First-principles data

With r²SCAN on r²SCAN+rVV10 geometries, we obtain for an O atom (bonded to H and C) of gaseous formic acid (HCOOH) (isolated molecule) a Bader charge of O (ground state) of -1.18 e and a Bader charge of O (with the core hole, counting its charge) of -0.68 e.

Calculations on a surface O atom (bonded to H and 2 La; accepting an H bond from O; level with the surface's top heavy atom) of hydroxyl-terminated hexagonal La₂O₃(0001) with a surface OH density of 10.0 nm⁻² with r²SCAN on r²SCAN+rVV10 geometries (remark: one of several forms of this termination; the surface is metastable, as it has a lower form) yield a Bader charge of O (ground state) of -1.32 e.

Calculations on Al on Sn's site next to Sb on Sn's site in rutile SnO2 in P42/mnm (charge 0) with r2SCAN meta-GGA yield a Bader charge of O (mean over 2 atoms 1.2 Å from the defect's centre) of -1.34 e, a Bader charge of O (mean over 2 atoms 2.5 Å from the defect's centre) of -1.36 e, a Bader charge of O (mean over 2 atoms 2.6 Å from the defect's centre) of -1.28 e, a Bader charge of O (mean over 2 atoms 3.3 Å from the defect's centre) of -1.37 e, a Bader charge of O (mean over 2 atoms 3.4 Å from the defect's centre) of -1.27 e and a Bader charge of O (mean over 2 atoms 4.0 Å from the defect's centre) of -1.29 e.

Calculations on a tungsten atom occupying a hafnium lattice site paired with a zirconium vacancy in monoclinic ordered Hf₀.₅Zr₀.₅O₂ in Pc (polar orthorhombic phase, Hf and Zr in alternate (001) planes, charge -2) with r2SCAN meta-GGA yield a Bader charge of O (one atom 0.9 Å from the defect's centre) of -0.99 e, a Bader charge of O (one atom 2.1 Å from the defect's centre) of -1.23 e, a Bader charge of O (one atom 2.2 Å from the defect's centre) of -1.15 e, a Bader charge of O (one atom 2.6 Å from the defect's centre) of -1.27 e, a Bader charge of O (one atom 2.7 Å from the defect's centre) of -1.26 e and a Bader charge of O (one atom 2.9 Å from the defect's centre) of -1.26 e.